Computed values

rev-vdW-DF2 run on CaAg₂GeS₄ (100) (space group I222, No. 23), 10.2 Å slab finished: IP = 5.7 eV